CdB2SiO6 in R-3 was studied in SCAN+rVV10, where its orientationally averaged effective hole mass (harmonic average) equals 1.648 m0. CaCoAgGe2 in F222, no. 22 was studied in HSE, where its N(E) within ~0.4 eV of EF equals 0.285 states/eV per atom, its spin polarization near the Fermi level equals -4.36 % and its largest atomic spin magnetic moment equals 2.032 μB.